| Compound | Symmetry | Method | Result |
|---|---|---|---|
| tetragonal V2OTe2 | I4/mmm, #139 | r2SCAN linear response | spin-wave bandwidth (linear response) 439 meV; Curie-Weiss temperature from linear response -710 K; linear-response MFA antiferromagnetic transition temperature T_N 1132 K |
| orthorhombic vanadium rhodium arsenide VRhAs | Pnma, #62 | r2SCAN linear response | spin-wave bandwidth (linear response) 234 meV; Curie-Weiss temperature from linear response -888 K; linear-response magnon speed 76.8 km s⁻¹ |
| tetragonal neodymium chromium oxide Nd2CrO4 | I4/mmm, #139 | r2SCAN linear response | spin-wave bandwidth (linear response) 59 meV; Curie-Weiss temperature from linear response -497 K; linear-response magnon speed 25.6 km s⁻¹ |
| cubic rubidium potassium palladium fluoride RbKPd2F6 | Fm-3m, #225 | r2SCAN linear response | spin-wave bandwidth (linear response) 377 meV; Curie-Weiss temperature from linear response -1024 K; linear-response magnon speed 142.5 km s⁻¹ |
| hexagonal Ni2SeS | P-6m2, #187 | r2SCAN linear response | spin-wave bandwidth (linear response) 326 meV; Curie-Weiss temperature from linear response -551 K; linear-response magnon speed 106.6 km s⁻¹ |
| tetragonal rubidium nickel palladium fluoride Rb2NiPdF6 | P4/mmm, #123 | r2SCAN linear response | spin-wave bandwidth (linear response) 335 meV; Curie-Weiss temperature from linear response -626 K; linear-response magnon speed 68.8 km s⁻¹; linear-response MFA antiferromagnetic transition temperature T_N 856 K |
| tetragonal potassium manganese chloride K2MnCl5 | P4/mmm, #123 | r2SCAN linear response | spin-wave bandwidth (linear response) 36 meV; Curie-Weiss temperature from linear response -246 K; linear-response magnon speed 26.3 km s⁻¹ |
| Ba2SmFe3O8 | P4/mmm | r2SCAN linear response | spin-wave bandwidth (linear response) 122 meV; Curie-Weiss temperature from linear response -1028 K; linear-response magnon speed 39.8 km s⁻¹ |
| tetragonal barium iron selenide BaFe2Se4 | I4/m, #87 | r2SCAN linear response | spin-wave bandwidth (linear response) 227 meV; Curie-Weiss temperature from linear response -2092 K; linear-response magnon speed 101.3 km s⁻¹; linear-response MFA antiferromagnetic transition temperature T_N 1867 K |
| rhombohedral lead osmium oxide PbOs2O6 | R32, #155 | r2SCAN linear response | spin-wave bandwidth (linear response) 277 meV; Curie-Weiss temperature from linear response -637 K; linear-response magnon speed 89.9 km s⁻¹ |
| tetragonal strontium rhenium oxide Sr3Re2O7 | I4/mmm, #139 | r2SCAN linear response | spin-wave bandwidth (linear response) 329 meV; Curie-Weiss temperature from linear response -1128 K; linear-response magnon speed 130.6 km s⁻¹ |
| NdNiO2 | P4/mmm | r2SCAN linear response | spin-wave bandwidth (linear response) 263 meV; Curie-Weiss temperature from linear response -248 K; linear-response magnon speed 76.8 km s⁻¹; linear-response MFA antiferromagnetic transition temperature T_N 421 K |